Computed values

crystal, symmetry, system, theory, remark, result
Hf5Al2C3, R-3m, -1.2% [11-20] uniaxial strain, DFT-PBE, doubtful, density of states within about 0.2 eV of the Fermi level 0.247 states/eV per atom
MgNd2Cu2, P4/mbm, -2.4% biaxial strain parallel to (001), DFT-PBEsol, doubtful, density of states within about 0.2 eV of the Fermi level 3.906 states/eV per atom; energy relative to the unstrained cell 28.92 meV/atom